DFT results

crystal & symmetry & system & theory & remark & result \\
\hline
wurtzite zinc oxide & - & ruthenium dopant on a zinc site (Ru$_{\mathrm{Zn}}$), net spin 1 μB at charge +3 and 0 μB at charge +2 & DFT (r2SCAN) & one charge would lose its carrier to a band; such energies were too low in their lab check & vertical emission energy if radiative (electron capture at charge +3) 0.89 eV; vertical photoionization energy (hole release from charge +3) 0.37 eV \\
W-substituted cubic SrTiO$_{3}$ (Pm-3m) ([W] = 6.2×10²⁰ cm⁻³, 3.7% of Ti sites) & - & periodic array of neutral dopants, at the undoped r2SCAN lattice, no spin-orbit coupling & TASK on r2SCAN geometries & not checked against measurements & shift on doping of the lowest level into which the conduction band edge splits -0.040 eV; spectral weight of the lowest level into which the conduction band edge splits 67 %; shift on doping of the second-lowest level into which the conduction band edge splits 0.109 eV; spectral weight of the second-lowest level into which the conduction band edge splits 32 % \\
InGaZnO4 & P2/m & Rh on Ga's site, Ga and Zn ordered in rows, charge 0, spin 1, about Cs symmetry, nucleus: O with 1 Ga at 1.87 Å, 2 Zn at 1.97 to 2.25 Å and 1 Rh at 2.05 Å, 2.05 Å from the atom with the most spin, mean of 2 alike & hybrid DFT (HSE06) & - & isotropic ¹⁷O hyperfine coupling a -28.5 MHz; axial ¹⁷O hyperfine coupling b (A∥ = a + 2b) -6.31 MHz; quadrupole coupling eQVzz/h of ¹⁷O 5.38 MHz; field-gradient asymmetry η 0.42; net spin on the atom (in its Voronoi cell) 0.143 electrons; net s spin on the atom (in its PAW sphere) 0.007 electrons \\
amorphous InGaZnO_x (In/Ga/Zn molar ratio 5/1/6) & - & O atom (bonded to 3 In and 1 Zn; 3.96 Å from the defect) at interstitial H (charge +1; as a hydroxyl; nearest metals Zn at 2.2 Å, In at 2.5 Å, Zn at 2.5 Å, In at 2.5 Å and In at 2.6 Å) & HSE06 on r2SCAN geometries & such values missed their lab check; a learned potential made the glass & quadrupole coupling C_Q of ¹⁷O 2.07 MHz \\
ferroelectric lithium niobate & - & iridium dopant on a niobium site (Ir$_{\mathrm{Nb}}$) & hybrid DFT (HSE06) & - & distance from the Ir atom to its nearest neighbour, O (charge +1) 1.85 Å; displacement of the Ir atom from the lattice site (charge +1) 0.11 Å; distance from the Ir atom to its nearest neighbour, O (charge 0) 1.85 Å; displacement of the Ir atom from the lattice site (charge 0) 0.13 Å; distance from the Ir atom to its nearest neighbour, O (charge -1) 1.95 Å; displacement of the Ir atom from the lattice site (charge -1) 0.15 Å \\
nickel monosilicide & Pnma & V dissolved, rich limits set by the pure elements or spontaneous vacancies, ignoring other compounds & DFT (r2SCAN) & not checked against measurements & equilibrium activation energy of diffusion as an interstitial, from its most stable site (Ni-rich) 3.63 eV; equilibrium activation energy of diffusion as an interstitial, from its most stable site (Si-rich) 3.91 eV \\
amorphous InGaZnO_x (In/Ga/Zn molar ratio 3/1/1) & - & Zn atom (neighbours O at 1.92, 1.98, 2.01 and 2.02 Å; nearest metal Zn at 2.85 Å), defect-free, quenched sample 5 & HSE06 ΔSCF on r2SCAN geometries & not checked against measurements; a learned potential made the glass & core-level Zn 2p binding-energy shift (relative to its element's mean in the defect-free film) 0.12 eV \\
HI* → H* + I* on (CH$_{3}$)$_{3}$CN-precovered Mo(110) (2.9 (CH$_{3}$)$_{3}$CN/nm²) & - & 1.75 nm² cell & harmonic transition-state theory on r2SCAN+rVV10//rev-vdW-DF2 & the same calculation in rev-vdW-DF2 missed its lab check on clean surfaces' barriers; the saddle is mainly another motion than the bond's breaking & log10 of the forward rate constant in s⁻¹ (200 °C) 11.2; log10 of the forward rate constant in s⁻¹ (300 °C) 11.4; log10 of the forward rate constant in s⁻¹ (400 °C) 11.6; log10 of the backward rate constant in s⁻¹ (300 °C, per site at unit coverages) -12.8 \\
Cl overlayer of adatoms on Al-terminated NiAl(100) & - & 1.0 nm² cell & optB88-vdW//rev-vdW-DF2 & not checked against measurements & mean formation energy per adsorbate (10.0 per nm², against Cl2(g)) -2.60 eV; mean formation energy per adsorbate (12.1 per nm², against Cl2(g)) -2.21 eV \\
4H-silicon carbide & - & arsenic-chlorine pair (As$_{\mathrm{Si}}$–Cl$_{\mathrm{C}}$), 4H polytype, charge +1, spin 1/2, on the hexagonal site of C and the hexagonal site of Si, about Cs symmetry, nucleus: C with 4 Si at 1.86 to 1.89 Å, 4.39 Å from the atom with the most spin, mean of 2 alike & hybrid DFT (HSE06) & - & isotropic ¹³C hyperfine coupling a 24.0 MHz; axial ¹³C hyperfine coupling b (A∥ = a + 2b) 1.06 MHz; net spin on the atom (in its Voronoi cell) 0.013 electrons; net s spin on the atom (in its PAW sphere) 0.004 electrons; net p spin on the atom (in its PAW sphere) 0.005 electrons \\
Ge(110), H-capped at every top Ge atom, with Br in place of 4.4 H per nm² & - & reaction H(surface) + 1/2 Br2(g) → Br(surface) + 1/2 H2(g), 1.36 nm² cell & rev-vdW-DF2//r2SCAN+rVV10 & r2SCAN+rVV10 missed its lab check on metals & mean reaction energy (from zero up to this coverage) -1.30 eV \\
Si$_{4}$O$_{5}$N$_{2}$-covered Si(001) & - & Si atom (bonded to 4 Si at 2.33 to 2.47 Å; 4.1 Å from the defect's centre; 5.2 Å into the Si from the interface) at interstitial H (charge -1; 7.4 Å into the Si from the interface) in a stack & HSE06 ΔSCF & atoms' shifts narrowly missed their lab check; one small model of the interface; the frozen core made Si's shifts 12% too large in test molecules & core-level Si 2p binding-energy shift (relative to the same atom without the defect) -0.73 eV \\
clean Rh(111) surface & - & band of the symmetric C-H stretch of CH3 bonded to three Rh (one mode per cell) at the reacting site after the step InMe3 → InMe2* + Me*, 1.0 nm² cell & rev-vdW-DF2 & the product may have lower forms & mean length of the stretching bonds 1.125 Å \\
aluminum nitride & P6$_{3}$mc & (10$\bar{1}$0) cleavage with Cd replacing Al atoms at the fracture plane, wurtzite structure, 1.62 Cd per nm² or 1 per 4 primitive cells of the plane, neutral cell, cut between atomic planes 1.79 Å apart, with Al and N outermost on both sides, with Cd in the crystal before cleaving & DFT (r2SCAN) & - & Bader charge of Cd 0.99 e; shortest Cd-N distance 2.139 Å; magnetic moment of Cd 0.07 μB; expansion normal to the sheet 0.10 Å \\
clean Cu(111) surface & - & C atom (in CH3; bonded to 3 H, and to Cu of the surface) of the adsorbed product of the step AlMe* → Al* + Me* (earlier: AlMe3 monomer dissociates at its bond to Me, then the fragment gives Me to the face), coverage 1.14 per nm² & r2SCAN ΔSCF on r2SCAN+rVV10 geometries & not checked against measurements; the product may have lower forms & core-level C 1s binding-energy shift (relative to C bonded to 3 H and Al in gaseous AlMe3, after adding the adsorbate-free surface's work function) -2.07 eV; initial-state part of the C 1s shift (relative to C bonded to 3 H and Al in gaseous AlMe3, after adding the adsorbate-free surface's work function) 0.78 eV; final-state (screening) part of the C 1s shift (relative to C bonded to 3 H and Al in gaseous AlMe3, after adding the adsorbate-free surface's work function) -2.85 eV \\
SiH2I2 adsorbed on Co/Si-terminated CoSi(100) precovered with 3.2 Me-amd per nm² & - & 1.56 nm² cell, Me-amd: N,N'-dimethylacetamidinate & optB88-vdW//rev-vdW-DF2 & the same calculation in rev-vdW-DF2 missed its lab check on clean surfaces; it may split as it lands; an adsorbate has partly split; an adsorbed state may be short-lived; the layer has a lower arrangement that the search missed; the clean surface's cell may differ in width; it binds differently on the clean surface & change in adsorption energy from the clean surface (positive if weaker) 1.62 eV \\
layered hexagonal (held flat) ZnO with Na on 8.33% of the cation sites and Ga on 8.33% of the cation sites & - & stress-free, one quasi-random Zn40Na4Ga4O48 cell & r2SCAN+rVV10 & - & mean Bader charge of Zn 1.31 e; mean Bader charge of Na 0.85 e; mean Bader charge of Ga 1.94 e; mean Bader charge of O -1.32 e \\
adlayer of atomic N on Al/Cu-terminated η2-CuAl(001) (axes b < c < a) & - & 1.23 nm² cell & r2SCAN+rVV10//rev-vdW-DF2 & not checked against measurements; the surface itself rearranges; at best metastable in rev-vdW-DF2 & mean formation energy per adsorbate (11.4 per nm², against N2(g)) -0.66 eV; mean formation energy per adsorbate (12.2 per nm², against N2(g)) -0.52 eV \\
argutite (germanium dioxide) & - & phosphorus dopant on an oxygen site (P$_{\mathrm{O}}$) & DFT (r2SCAN) & - & Bader charge of the P atom (defect charge +7) 3.90 e \\
HfO2 & Pca21 & Sr on Hf's site next to interstitial H, in its lowest form at each charge & hybrid DFT (HSE06) & not checked against measurements & transition level above the valence band top at a hydrostatic volume change of -1.5% (-1/-3) 4.166 eV; transition level above the valence band top at a hydrostatic volume change of +1.5% (-1/-3) 4.119 eV; transition level above the valence band top at -2% biaxial strain in the (001) plane (-1/-3) 4.061 eV; transition level above the valence band top at +2% biaxial strain in the (001) plane (-1/-3) 4.187 eV; transition level above the valence band top at -1% strain under uniaxial stress along [100] (-1/-3) 4.120 eV; transition level above the valence band top at +1% strain under uniaxial stress along [100] (-1/-3) 4.157 eV \\
wurtzite ZnO with Mn on 16.7% of the cation sites & - & stress-free, one quasi-random Zn40Mn8O48 cell, uniform polarization reversal through the layered hexagonal structure & r2SCAN+rVV10 & a structure has almost no gap, so the k-mesh may be too coarse; an electronic state is unsure & calculated band gap (at the transition state) 0.00 eV \\
electron-impact cracking of La(OAc)$_{3}$ gas to La(OAc)$_{2}$⁺ + OAc + 2e⁻ & - & - & PBE0-D3(BJ)//ωB97X-D3(BJ) & not checked against measurements & thermochemical threshold energy at 0 K 10.62 eV \\
TiSi & Pnma & antisite disorder, long-range order parameter 0.75, where 1 is ordered and 0 random, begun with parallel moments & DFT (PBEsol) & the lattice partly rebuilt itself on relaxing; a cell changed shape, which a film might not allow; relaxed without spin & density of states at the Fermi level 0.62 states/(eV atom); energy above the perfect crystal 0.285 eV/atom \\
bare MgO(100) & - & C atom (bonded to O and Co; one of 2 alike) of intact adsorbed CoCp(CO)2, coverage 0.71 per nm² & r2SCAN on r2SCAN+rVV10 geometries & less sure, as electrons probably drifted into a level that the hole pulls down & Bader charge of C (with the core hole, counting its charge) 0.37 e; adsorbate's gain of Bader electrons with the core hole (which overstates the charge transfer) 0.15 \\